DFT results

With r2SCAN ΔSCF on r2SCAN+rVV10 geometries, we obtain for a C atom (bonded to 3 H and N; one of 2 alike) of intact adsorbed 1,3-dimethylimidazol-2-ylidene on amorphous SiO2 with 4.1 Si-CH3 groups/nm² (adsorption density 0.69 nm⁻²) (remark: its lab check passed, but had no case like this; one small patch, and a learned potential made the glass) a core-level C 1s binding energy (from the vacuum level of the adsorbate-free surface, calibrated to one measured line) of 291.30 eV.